HSE06 ΔSCF on r2SCAN+rVV10 geometries run on α-cristobalite SiO2(101) with 4.9 single silanols per nm², C atom (bonded to 3 H and N; one of 6 alike) of intact adsorbed Ga(NMe2)3, coverage 0.61 per nm² (remark: not checked against measurements; at best metastable, as a reacted form is lower) finished: core-level C 1s binding-energy shift (relative to C bonded to 3 H and N in gaseous Ga(NMe2)3) = 0.22 eV